Hf₄Zr₃Sn (space group Pmm2), -0.5% [010] uniaxial strain / DFT (PBEsol) / lattice parameter a 3.199 angstrom / lattice parameter b 10.02 angstrom / c 5.423 angstrom / density 10.57 g cm⁻³ / ⟨dNN⟩ 3.072 angstrom / shortest Hf–X distance (X in the first shell) 3.044 angstrom